| Crystal | Symmetry | Case | Functional | Remark | Result |
|---|---|---|---|---|---|
| gaseous Lu(OH) | - | name: hydroxolutetium | ωB97M-V without VV10//ωB97X-D3(BJ) | - | dipole moment 0.16 D |
| Ta | Im-3m | under a constant hydrostatic pressure of 4 GPa, in tension along [111], other stresses relaxed, stress and strain counted from the hydrostatic state | r²SCAN | the structure may change to another form before the highest stress; past the first instability in r2SCAN | transverse strain ε_[1-10] under an applied tensile strain of 37.5% -8.9 %; transverse strain ε_[1-10] under an applied tensile strain of 40% -9.4 %; transverse strain ε_[1-10] under an applied tensile strain of 42.5% -10.1 % |
| the gas-phase dissociative electron attachment e⁻ + SiH3(NHMe) → SiH3 + NHMe⁻ | - | - | ωB97M-V//ωB97X-D3(BJ) | not checked against measurements | thermochemical threshold at 0 K 3.72 eV |
| reaction Mo(C6H6)(CO)3(g) + 3/2 H2O2(g) → Mo(s) + C6H6(g) + 3 CO2(g) + 3/2 H2(g) | - | - | rev-vdW-DF2 | this method missed its lab check, putting depositions too far uphill | electronic reaction energy ΔE_r -5.14 eV; free energy change of the reaction at 200 °C, 1 bar of each gas -7.05 eV; free energy change of the reaction at 300 °C, 1 bar of each gas -7.39 eV; free energy change of the reaction at 400 °C, 1 bar of each gas -7.72 eV |
| bixbyite In2O3 | Ia-3 | Li on In's site, on the In site with 6 O neighbours at a mean 2.19 Å, net spin 1 μB at charge -1 and 0 μB at charge -2 | r2SCAN + one-dimensional multiphonon theory with HSE06 coupling | one charge is never the lowest (negative U); the host also self-traps holes; from an extrapolated curve; near or past the s-wave limit, so it only shows fast capture; such values missed their lab check badly, and real capture can be far faster | hole capture cross-section σ_p at 300 K via direct multiphonon emission, defect charge q = -2 before capture 7.6e-14 cm² |
| wurtzite Al0.67Sc0.33N with La on 8.33% of the cation sites | - | stress-free, one quasi-random Al28Sc16La4N48 cell | r²SCAN | - | √(C_33^D/ρ) 8.16 km/s |
| Ru adatom on Ir(110) | - | - | transition-state theory on PBEsol | the same calculation in r2SCAN+rVV10 missed its lab check on barriers; functionals disagree on its spin | adatom hop rate per path along the easy diffusion direction at 25 °C 0.036 s⁻¹; adatom hop rate per path along the easy diffusion direction at 100 °C 18 s⁻¹; adatom hop rate per path along the easy diffusion direction at 250 °C 23000 s⁻¹; adatom hop rate per path along the easy diffusion direction at 400 °C 1.2e+06 s⁻¹ |
| H-passivated Si(001)-2×1, except at the reaction site, with a single Ge atom in the closest non-bonded top-layer site of the same type | - | reaction Si2H6(g) → SiH3* + SiH3* (dissociative adsorption) at the two atoms of one dimer (bare Si and bare Si), 2.36 nm² cell | transition-state theory on RPBE//r2SCAN+rVV10 | r2SCAN+rVV10 missed its lab check on barriers | base-10 logarithm of the per-site rate (s⁻¹, per free site) of barrier crossing from the gas at 1 Torr and 400 °C -5.3; base-10 logarithm of the per-site rate (s⁻¹, per free site) of barrier crossing from the gas at 1 Torr and 600 °C -3.7; base-10 logarithm of the per-site rate (s⁻¹, per free site) of barrier crossing from the gas at 1 Torr and 800 °C -2.6; base-10 logarithm of the per-site rate (s⁻¹, per free site) of barrier crossing from the gas at 1 Torr and 1000 °C -1.8 |
| Y2Ni12P7 | P-6 | r2SCAN structure | r2SCAN + Boltzmann transport with a constant relaxation time | this method missed its lab check on Hall coefficients for a constant mean free path; so anisotropic that a polycrystal's value can lie far from the mean | ordinary low-field Hall coefficient R_H for B ∥ a at 295 K (negative for electrons) 2.20 ×10⁻¹⁰ m³/C; 295 K low-field ordinary Hall coefficient (B along c, electrons negative, holes positive) 0.370 ×10⁻¹⁰ m³/C; orientation-averaged normal Hall coefficient at 295 K (low field, negative for n-type conduction) 1.59 ×10⁻¹⁰ m³/C |
| amorphous InGaZnO4 with a low mass density of 5.24 g cm⁻³ | - | O atom (bonded to 1 In, 1 Ga and 1 Zn; 3.29 Å from the defect) at an O vacancy holding two H (charge 0; as two H on metals; the missing O was bonded to 2 In and 1 Ga; nearest metals Ga at 1.8 Å, In at 2.3 Å, In at 2.4 Å, Ga at 3.2 Å and Ga at 3.4 Å) | LAK on r2SCAN geometries | such values missed their lab check; a learned potential made the glass | C_Q (e²qQ/h) of ¹⁷O 4.08 MHz |
| gas-phase silylation Cu(Me-amd) + Si2H6 → Cu(SiH3) + SiH3N(C(CH3)(NCH3))(CH3) | - | Me-amd: N,N'-dimethylacetamidinate | r2SCAN-D4//ωB97X-D3(BJ) | not checked against measurements | ΔH_r(T = 298 K) -62.4 kJ mol⁻¹ |
| H-covered Si(001)-(2×1) with unrebonded SB step edges, apart from the reacting sites | - | reaction PH3(g) → PH2* + H* (dissociative adsorption) at two neighbouring atoms of a step's edge (bare Si and bare Si), 4.73 nm² cell | r2SCAN+rVV10 | - | P-Si bond length of the newly formed bond in the product 2.28 Å; H-Si bond length of the newly formed bond in the product 1.50 Å |
| gas-phase dissociation nBu → CH3CH2CH2CH + H | - | parent molecule: butyl radical | r2SCAN-D4//ωB97X-D3(BJ) | not checked against measurements; a ground state's spin is unsure | ΔE_diss(0 K) 4.46 eV |
| In-Ga-Zn oxide (amorphous, 1:4:1 metal atomic ratio) | - | O atom (bonded to 1 In, 2 Ga and 1 Zn at 1.93 to 2.35 Å), defect-free, quenched sample 2 | LAK on r2SCAN geometries | such values missed their lab check; a learned potential made the glass | C_Q (e²qQ/h) of ¹⁷O -1.91 MHz |
| reaction 2 Al(CH3CH(CH2)CH3)3(g) + RhCp(CO)2(g) → RhAl(s) + AlCp(g) + 6 CH3C(CH2)CH3(g) + 2 CO(g) + 3 H2(g) | - | - | optB88-vdW//rev-vdW-DF2 | this method missed its lab check, putting depositions too far uphill | electronic reaction energy ΔE_r 4.18 eV; free energy change of the reaction at 200 °C, 1 bar of each gas -3.03 eV; free energy change of the reaction at 300 °C, 1 bar of each gas -4.32 eV; free energy change of the reaction at 400 °C, 1 bar of each gas -5.61 eV |
| T-phase (P42/nmc) HfO2 (100) film with 8 layers of metal ions and vacuum on both sides | - | indexed on a 3.6 × 3.6 × 5.2 Å cell, with 1 HF taken up on each face per 37 Å² cell | r2SCAN+rVV10 | not checked against measurements; it may have no barrier to the lower form; sensitive to the arrangement of H; only metastable; the k-mesh can miss a band edge | VBM depth below the mean vacuum level of the two faces 7.54 eV; electron affinity averaged over both surfaces 2.65 eV; computed band gap (counting any surface states) 4.90 eV |